AM05 gives MnP-type NiSi (Pnma) a DOS within ~0.4 eV of EF of 0.290 states/eV per atom. HSE06 gives La3ScO6 (R3) a calculated energy gap of 5.53 eV. SevenNet-0 (machine-learned potential) predicts that the (001) face of monoclinic NbLiO₃ (C2/c) (film 14.7 angstroms in thickness) has a surface energy per unit area of 1.69 J/m2. rev-vdW-DF2 gives the (001) face of tetragonal Ta₂HfC₃ (I4/mmm) (film 20.2 angstroms in thickness) a vacuum work function of 3.83 eV. r2SCAN predicts that monoclinic Zn₃MgCd₄Se₃Te₅ (Pm) has a mean nearest-neighbour (NN) distance of zinc for a coordination number of 4 of 2.601 Å and a mean nearest-neighbour (NN) distance of magnesium for a coordination number of 4 of 2.674 Å. LDA predicts that the neutral N vacancy (V_N) in osbornite (TiN) (54-site supercell, μ_Ti at the Ti-rich limit) has a formation energy of -1.00 eV. PBE+D3(BJ) predicts that hexagonal VCrS₄ (P6̄m2) has a DOS within ~0.4 eV of EF of 0.358 states/eV per atom, a spin polarisation of the electronic states near the Fermi level of -9.86 % and a largest on-site spin moment of 0.497 Bohr magnetons. PET-OMAD-S (machine-learned potential) gives the (010) surface of Cd3Zn2S5 (Cm) (6.0 Å film) a surface energy per unit area of 0.47 J/m2. PBE predicts that paraelectric TaLiO₃ has a density ρ of 7.186 g/cm³, a mean nearest-neighbour (NN) spacing of 1.990 Å, a length of lattice vector a of 5.228 Å, a unit cell dimension c of 13.82 Å and a mean nearest-neighbour (NN) distance of tantalum for a coordination number of 6 of 1.999 Å. In the lab, TaLiO3 (R-3c) shows a = 5.22, c = 13.763 Å (trigonal). In the lab, TaLiO3 (R3c) shows a density of 7.456 g/cm³ (single crystal, congruent composition). PBE gives the (110) face of tetragonal VCrO₄ (I4₁md) (film 6.8 angstroms in thickness) a surface energy per unit area of 0.59 J/m2. HSEsol gives a sheet of Zr2TiSnS8 an EA of 5.48 eV. PBE+D3(BJ) predicts that a sheet of W4S3O5 (Cm) (1 layer) has a directionally averaged hole effective mass (harmonic mean) of 1.179 m_e. LDA predicts that the (100) face of tetragonal Al₅P₂As₃ (I4̄m2) (film 4.0 angstroms in thickness) has an EA of 3.79 eV. r2SCAN gives the (010) face of orthorhombic RuTiO₄ (Cmmm) (film 6.6 angstroms in thickness) a net magnetization of 0.33 μB/atom. PBE gives a Ge-on-Sn substitution (Ge_Sn) in tetragonal SnF₂ (P4₁2₁2) (on 1 of 8 sublattice sites) a length of lattice vector a of 5.232 Å, a unit cell dimension c of 8.431 Å, an average nearest-neighbor distance at the 4-coordinate dopant site of 2.084 Å and a ΔV_atom/V_atom of -0.896 %. r2SCAN predicts that the (110) surface of chalcopyrite MgSiP2 (I-42d) (12.2 Å film) has a VBM depth below vacuum of 5.64 eV. PBE gives the (112̄0) face of trigonal Si₃CGe₂ (P3m1) (film 7.3 angstroms in thickness) (remark: doubtful: it includes the strain energy of another functional's geometry) a surface energy per unit area of 0.51 J/m2. PBEsol gives the neutral In vacancy (V_In) in rocksalt InN (32-site supercell, μ_N at the N-rich limit) a formation energy of 4.32 eV. RPBE gives the (101̄0) face of dhcp Co (film 8.6 angstroms in thickness) (remark: doubtful: it includes the strain energy of another functional's geometry) a surface energy per unit area of 2.06 J/m2. In experiments on Co (Fm-3m), the mean surface energy is 1.95 J/m² (solid-vapour, near melting point). PBE gives the (112̄0) face of trigonal ZnSiN₂ (P3m1) (film 4.6 angstroms in thickness) a VBM depth below vacuum of 5.59 eV. r2SCAN predicts that the (101̄1) face of rhombohedral CuAl (R3̄m) (film 7.2 angstroms in thickness) has a vacuum work function of 4.38 eV. PBE gives an As-on-Si substitution (As_Si) in tetragonal Cu₂LaSi₂ (I4/mmm) (on 1 of 10 sublattice sites) a DOS within ~0.4 eV of EF of 0.254 states/eV per atom. MACE-MPA-0 (machine-learned potential) gives FeCoPt (Imm2) (remark: without LO-TO splitting) a highest optical phonon frequency at Γ of 197 1/cm. PBE predicts that the (112̄0) face of wurtzite HgTe (P6₃mc) (film 11.5 angstroms in thickness) (remark: doubtful: it includes the strain energy of another functional's geometry) has a surface energy per unit area of 0.07 J/m2. PBE+D3(BJ) gives a neutral Te vacancy (site 1 of 4) in ZrSnTe4 (P3m1) (24-atom cell, from the pure elements) a formation energy of 3.06 eV. r2SCAN+rVV10 predicts that hexagonal GaS (P6̄m2) has a me* of 0.49 m_e. PBE gives orthorhombic NiTiGe (Pnma) a V/N of 14.1 A^3/atom. PBE predicts that the (001) face of FeSi-type MnSi (film 6.8 angstroms in thickness) has a surface energy per unit area of 2.05 J/m2. LDA gives a P-on-O substitution (P_O) in tetragonal Bi₂O₂S (I4/mmm) (on 1 of 10 sublattice sites) a calculated largest Eg near the Fermi energy of 0.380 eV and a calculated HOMO-LUMO energy gap ΔEHL of 0.000 eV. PBEsol predicts that the (112̄0) face of rhombohedral In₄NP₂As (R3m) (film 4.0 angstroms in thickness) has a calculated lowest direct band-gap energy E_dir of 1.600 eV. PBE+D3(BJ) predicts that substitutional P (P_Se) in trigonal Se (P3₁21) (on 1 of 27 sublattice sites) has a length of lattice vector a of 4.018 Å, a unit cell dimension c of 5.082 Å, an average nearest-neighbor distance at the 2-coordinate dopant site of 2.327 Å and a ΔV_atom/V_atom of -2.637 %. PBEsol gives gamma′-AlPt₃ a DOS within ~0.2 eV of EF of 0.654 states/eV per atom and an average vF of 3.866 10⁵ m/s.